Q: What does DFT-r2SCAN give for a (0 1 0)-oriented Ba8CuIn2 surface (No. 12) (Ba8CuIn2-terminated, with Ba8CuIn2 beneath)?
A: The work function is 2.52 eV.